First-principles data

Ibam Ba2ZnSb2(110) on R-3m Bi2Se3(0001); r2SCAN+rVV10 with HSE06 band edges; valence band discontinuity ΔEv (positive if higher in the film) 1.12 eV; conduction band discontinuity ΔEc (positive if higher in the film) 1.52 eV
Ba3P14(010)/CaO(100) interface; r2SCAN+rVV10 with HSE06 band edges; valence band discontinuity ΔEv (positive if higher in the film) -0.479 eV; conduction band discontinuity ΔEc (positive if higher in the film) -3.36 eV
GaP(110)/ZnGeP2(110) interface; r2SCAN+rVV10 with HSE06 band edges; valence band discontinuity ΔEv (positive if higher in the film) -0.0934 eV; conduction band discontinuity ΔEc (positive if higher in the film) 0.252 eV
LiF(100)/LiCoO2(10-14) interface; r2SCAN+rVV10 with HSE06 band edges; valence band discontinuity ΔEv (positive if higher in the film) -3.79 eV; conduction band discontinuity ΔEc (positive if higher in the film) 3.81 eV; vs measured: the interface of LiF with LiCoO2: valence band offset 4.5 eV (LiCoO2's edge is the higher, film)